Calculated properties

Calculations on neutral silver on the tin site in orthorhombic Ag5 In2 Sn1 (space group Pmmm) (32-atom cell, from the pure elements) with DFT-HSE06 (remark: doubtful: it includes the strain energy of another functional's geometry) yield a defect formation energy of -0.40 eV.
With DFT-PBEsol, we obtain for hexagonal Ce1 P1 Pd1 (space group P6_3/mmc) (remark: doubtful) a density of states within about 0.2 eV of the Fermi energy of 2.697 states/eV per atom.
Calculations on an atomically thin sheet of monoclinic Pt3 Se5 Te5 V2 (space group Cm) (1 layer) with r²SCAN+D3(BJ) yield a theoretical energy gap of 0.00 eV.
With DFT-r2SCAN, we obtain for the (010) surface of Hf2Se3 (space group C2/c) (5.6 Å film) a workfunction of 3.91 eV.
Calculations on orthorhombic Au1 Ni5 (space group Cmmm) with DFT-PBEsol yield a density of states within about 0.4 eV of the Fermi energy of 1.510 states/eV per atom, an electron spin polarization in an energy window around E_F of -61.76 %, a Voigt–Reuss–Hill shear modulus of 85.01 GPa, a Young's modulus E in the Hill approximation of 225.5 GPa, a largest on-site spin moment of 0.604 μ_B and a Voigt-Reuss-Hill Poisson ratio ν_VRH of 0.326.
Calculations on lead substituting for bismuth in tetragonal Bi1 P2 Sr4 (space group I-42d) (1 in 4) with DFT-r2SCAN yield a density of states within about 0.4 eV of the Fermi energy of 0.592 states/eV per atom.
Calculations on monoclinic Mg8 Ni1 Pt2(110) (space group C2/m) (12.8 Å film) with WC (remark: doubtful: it includes the strain energy of another functional's geometry) yield a γ_surf of 1.21 J m⁻².
Calculations on the (010) surface of BiIn3Se6 (space group P21/m) (8.3 Å film) with DFT-PBEsol yield a γ_surf of 0.31 J m⁻².
Calculations on a neutral platinum vacancy defect (site 3 of 3) in trigonal ordered PtS0.8Se1.2 (space group P-3m1) (60-atom cell, from the pure elements) with r²SCAN+D3(BJ) yield a defect formation energy of 4.38 eV.
With DFT-PBEsol, we obtain for triclinic ordered Na2CaGeI0.5Cl5.5 (space group P1) (middle pair) a pair interaction energy (negative = attractive) of -0.023 eV.
With PET-OMat-S (machine-learned potential), we obtain for Hf4NiPtSi6 (space group Fmm2) a Voigt–Reuss–Hill shear modulus of 63.36 GPa, a Young's modulus E in the Hill approximation of 167.6 GPa, a Γ-point frequency of the computational cell's topmost phonon branch of 502.0 cm⁻¹, an excess enthalpy over a mechanical mixture of Fmmm Hf2NiSi3 and Fmmm Hf2PtSi3 of 1.795 meV/atom, a Voigt-Reuss-Hill Poisson ratio ν_VRH of 0.323 and a longitudinal sound speed in the polycrystalline material of 4.990 km/s.
Calculations on hexagonal Al3 As1 Sb2 (space group P6_3mc) with DFT-PBEsol yield an elastic modulus C33 of 121.5 GPa, an elastic modulus C44 of 24.39 GPa, a Voigt-Reuss-Hill Poisson ratio ν_VRH of 0.277, a theoretical Vickers hardness (H_v, empirical model) of 4.597 GPa, a longitudinal sound speed in the polycrystalline material of 4.919 km/s and a transverse acoustic velocity v_T in polycrystalline form of 2.733 km/s.